Computed values

* F-covered Si(100) at 3.4 F atoms/nm², starting from the clean p(2×2) buckled-dimer surface, removal of one surface atom as SiF2(g), lateral cell area of 1.18 nm²: HSE06//r2SCAN+rVV10 (remark: not checked against measurements; an upper bound) ΔE_removal at the most favorable site found, with any ligands drawn from the surface 4.66 eV
* Cl-adsorbed Cu(111) (θ = 1.5 Cl/nm², initially adsorbate-free surface), removal of one surface atom as CuCl(g), lateral cell area of 0.66 nm²: r2SCAN+rVV10 (remark: not checked against measurements; an upper bound) ΔE_removal at the most favorable site found, with any ligands drawn from the surface 4.76 eV
* initially bare Si0.5Ge0.5(100), with buckled dimers (p(2×2)), after adsorbing 8.2 Br per nm², removal of one surface atom as SiBr4(g), lateral cell area of 1.23 nm²: HSE06//r2SCAN+rVV10 (remark: not checked against measurements; a rebuilt layer, which a real surface needn't reach; an upper bound; one random arrangement of the alloy) ΔE_removal at the most favorable site found, with any ligands drawn from the surface 1.20 eV
* F-adsorbed Al(110) (θ = 26.7 F/nm², initially adsorbate-free surface), removal of one surface atom as AlF3(g), lateral cell area of 0.90 nm²: r2SCAN+rVV10 (remark: not checked against measurements; a rebuilt layer, which a real surface needn't reach; an upper bound) ΔE_removal at the most favorable site found, with any ligands drawn from the surface 4.44 eV
* a-HfO2 (6.7 OH/nm²) with 5.0 HF/nm² adsorbed, removal of one surface atom as HfF4(g), lateral cell area of 1.20 nm²: HSE06//r2SCAN+rVV10 (remark: not checked against measurements; a rebuilt layer, which a real surface needn't reach; an upper bound; one patch of a glass that a learned potential made) ΔE_removal at the most favorable site found, with any ligands drawn from the surface 2.94 eV